Calculated properties

v2-sregTM predicts that a film with its surfaces parallel to the (100) planes of NbPd (around 9 Å in thickness, indices relative to the ordered structure's axes, outermost Nb exchanged for Hf) has a work function φ of 4.28 eV.
HISS predicts that Be₂Zn₃SSe₄(100) surface [I4̄m2, no. 119] (7.6 Å thick film) has an ionization energy of 6.54 eV.
HISS gives Hf₂TiO₆(001) surface [P4₂/mnm, no. 136] (18.7 Å thick film) a calculated minimum direct band gap of 4.768 eV.
LDA gives the (001) surface of PbF3 [Fm-3m] (13.5 Å film) (remark: doubtful: it includes the strain energy of another functional's geometry) a γ_surf of 0.22 J/m2.
r²SCAN+D3(BJ)+SOC gives S_C (site 2 of 2) in Hf₈C₃N₂ [C2/m, no. 12] (1 of 6 replaced) (remark: doubtful: it includes the strain energy of another functional's geometry) a substitution energy E_sub of 0.53 eV.
r2SCAN gives Y₃PtGa₃Sn₂(101̄0) surface [P6̄2m, no. 189] (12.5 Å thick film) (remark: doubtful) an average DOS within approximately ±0.2 eV of the Fermi level of 0.323 states/eV per atom.
optB86b-vdW predicts that neutral Al_Ru (next to 8 Al, 3 Ni and 3 Ru) in Ru₂CoNi₃Al₆ [P3m1, no. 156] (calculated in a cell of 48 atoms) has an average DOS within approximately ±0.4 eV of the Fermi level of 0.440 states/eV per atom.
PBEsol+DMFT gives Nb_Hf (next to 4 C and 1 N) in Hf₈C₄N₃ [C2/m, no. 12] (1 of 16 replaced) a largest local d moment surviving at long times in the paramagnet of 0.082 Bohr magnetons and a maximum instantaneous local moment of a d shell of 1.666 Bohr magnetons.